With r2SCAN+rVV10, we obtain for PtO₂ (Pa3̄) a magnetic moment of 0.00 μB/atom. With r2SCAN+rVV10, we obtain for Li3Gd5Pt3Te9 (P31m) (remark: the magnetic order is undecided) a magnetic moment of 1.05 μB/atom. Calculations on CsRhPb₄ (I4/mcm) with r2SCAN meta-GGA yield a magnetic moment of 0.00 μB/atom. With r2SCAN meta-GGA, we obtain for Ba2O(O2) (P-6m2) a magnetic moment of 0.00 μB/atom. With HSE06 hybrid DFT, we obtain for Sm₃GaO₆ (Cmc2₁) (remark: 4f moments left out) a magnetic moment of 0.00 μB/atom. Calculations on CaBiBr2 (R-3m) with r2SCAN+rVV10 yield a magnetic moment of 0.00 μB/atom. Calculations on WBO₄ (I4₁/a) with r2SCAN meta-GGA yield a magnetic moment of 0.00 μB/atom. With r2SCAN+rVV10, we obtain for LaCrOsO₆ (P3̄1c) (remark: the magnetic order is undecided) a magnetic moment of 0.56 μB/atom. With r2SCAN+rVV10, we obtain for Na₃ScI₆ (P3̄1c) a magnetic moment of 0.00 μB/atom. Calculations on CsLiCd₃Te₄ (R3m) with r2SCAN+rVV10 yield a magnetic moment of 0.00 μB/atom. Calculations on SrCuScS3 (Cmcm) with r2SCAN meta-GGA yield a magnetic moment of 0.00 μB/atom. Calculations on LuSc₂Hf₆ (C2/m) with r2SCAN meta-GGA yield a magnetic moment of 0.00 μB/atom. With r2SCAN meta-GGA, we obtain for V2CoB5 (Cmcm) a magnetic moment of 0.00 μB/atom. Calculations on CuCrF₅ (C2/c) with r2SCAN meta-GGA yield a magnetic moment of 0.00 μB/atom. Calculations on TlBaLaCuO5 (Aem2) with r2SCAN meta-GGA yield a magnetic moment of 0.00 μB/atom. With r2SCAN meta-GGA, we obtain for RbAlSiO₄ (Pna2₁) a magnetic moment of 0.00 μB/atom.